Computed values

Formula; Symmetry; System; Theory; Result
Zn₄SrGe₃; P4/mmm; Hf on the Sr site, Hf doping level: 25%; optB88-vdW; mean density of states in a window of roughly ±0.4 eV centred on EF 0.264 states/eV per atom
Co4ZnGa3; P4/mmm; (110) surface, 6.0 Å film; PBEsol; calculated energy gap 0.0 eV